{"compound": "B4CoMn7", "space_group": "No. 38", "system": "at the lattice parameters of CoNi7B4", "method": "PBEsol", "remark": "doubtful", "magnetic moment per atom [μ_B/atom]": 0.2}
{"compound": "ordered Cd0.5Zn0.5Te", "space_group": "No. 33", "system": "-2.4% axial strain in the [001] direction", "method": "HSE06", "calculated electronic band gap [eV]": 1.9}
{"compound": "AsO4Y", "space_group": "No. 14", "method": "PBEsol", "E_f [eV/atom]": -2.3}
{"compound": "AgAu3In", "space_group": "No. 15", "method": "r2SCAN", "cell volume per atom [Å³/atom]": 18}